Computed values

According to PBEsol, Zn substituting for Ga in InGaAl2O6 (space group R3m) (1 in 4) has a calculated widest gap near the Fermi level of 2.292 eV and a calculated gap between filled and empty levels of 0.000 eV.
According to GW (G₀W₀@PBEsol), Ge replacing Sn (GeSn) in trigonal Sn$_2$HfBa$_3$O$_9$ (space group No. 164) (site fraction 1/6) has a calculated widest gap near the Fermi level of 4.012 eV and a calculated gap between filled and empty levels of 4.012 eV.